Computed values

## Ge6C [C2/m]
r2SCAN results
unit cell dimension a: 16.54 Å
lattice parameter b: 3.791 Å
c lattice constant: 9.343 Å

## α-V2Cu3O8, Si dopant on a vanadium site (Si_V), 1 of 4 replaced
M06-SX results
calculated energy of the lowest unoccupied state relative to the highest occupied state: 1.730 eV
cell spin magnetic moment: 5 μB
maximum local spin moment: 0.790 μB

## Pd3S4 [Fd-3m], neutral Pd self-interstitial (Pd_i), calculated in a cell of 56 atoms
r2SCAN results
greatest distance moved by any host atom: 0.368 Å

## ZnAg4Au5 [P4/mmm]
SevenNet-0 (machine-learned potential) results
Voigt–Reuss–Hill shear modulus: 9.69 GPa
E_VRH: 28.21 GPa
elastic tensor component C11: 114.3 GPa
elastic tensor component C12: 101.1 GPa
elastic tensor component C13: 99.79 GPa
elastic tensor component C33: 121.5 GPa

## HfScMg, (100) surface slab, ca. 8 Å thick
rev-vdW-DF2 results
D(E) averaged from about 0.2 eV below to about 0.2 eV above EF: 1.288 states/eV per atom

## Sn2Zr2S7Se [Pm], 2D sheet, 1 ML
LDA results
calculated energy gap: 0.22 eV

## NiPt4La [P-31m], neutral La vacancy (VLa) (next to 18 Pt), 36-atom supercell, elemental reference states
PBEsol results
E_form: 6.09 eV

## portlandite CaH2O2, neutral Ca vacancy (VCa), calculated in a cell of 45 atoms
SCAN results
cell spin magnetic moment: 2 μB
maximum local spin moment: 0.209 μB

## PtBaP2 [P2/m], Ni dopant on a Pt site (NiPt), 1 of 8 replaced
r2SCAN results
D(E) averaged from about 0.4 eV below to about 0.4 eV above EF: 0.127 states/eV per atom

## Al5NiPt2CuCo [Amm2]
HSE06 results
magnetic moment per atom: 0.15 μ_B/atom

## Au2RbPSe4 [I222], (010)-oriented surface, thickness t = 8.0 Å
r2SCAN results
specific surface energy: 0.11 J/m2

## GaZn8Mg3 [Cm], neutral Zn vacancy (VZn) (site 2 of 4), 36-atom supercell, elemental reference states
PET-OMAD-S (machine-learned potential) results
E_form: 0.38 eV

## SnNi2Yb [Pm-3m]
AM05 results
remark: doubtful: it includes the strain energy of another functional's geometry
E_form: -0.27 eV atom⁻¹

## HfSiC2 [P6_3mc], Sb dopant on a Si site (SbSi) (site 2 of 2), 1 of 12 replaced
HSE06 results
calculated widest DOS gap near the Fermi level EF: 0.944 eV
calculated energy of the lowest unoccupied state relative to the highest occupied state: 0.213 eV
cell spin magnetic moment: 1 μB
maximum local spin moment: 0.109 μB

## V2Ga3 [P-1]
v2-sregTM results
D(E) averaged from about 0.4 eV below to about 0.4 eV above EF: 0.475 states/eV per atom

## GaNiZr4 [I422], (100)-oriented surface, thickness t = 6.7 Å
OFR2 results
D(E) averaged from about 0.2 eV below to about 0.2 eV above EF: 1.017 states/eV per atom

## Al2Ag2Sr [P4/nmm]
BEEF-vdW results
calculated energy gap: 0.00 eV

## SrCuO6I [P312]
r2SCAN+D4 results
magnetic moment per atom: 0.22 μ_B/atom

## AlIn3P2Sb2 [Fmm2]
HSE06 results
calculated widest DOS gap near the Fermi level EF: 0.694 eV
calculated energy of the lowest unoccupied state relative to the highest occupied state: 0.694 eV

## Zn4S3Se [P6_3mc], Sb dopant on a Se site (SbSe), 1 of 6 replaced
r2SCAN+D3(BJ)+SOC results
remark: doubtful: it includes the strain energy of another functional's geometry
energy of substitution: 2.85 eV

## CaBa2S3 [Immm], (100)-oriented surface, thickness t = 8.6 Å
HSE06 results
specific surface energy: 0.71 J/m2

## NbZr2Si2 [P4/mbm]
HSE06 results
D(E) averaged from about 0.2 eV below to about 0.2 eV above EF: 0.323 states/eV per atom

## RhNb3 [Pm-3n]
r2SCAN results
D(E) averaged from about 0.4 eV below to about 0.4 eV above EF: 0.822 states/eV per atom

## PdZr2Si2 [P4/mbm], neutral Si self-interstitial (Si_i), 40-atom supercell, elemental reference states
HSE06 results
remark: doubtful: it includes the strain energy of another functional's geometry
E_form: 1.15 eV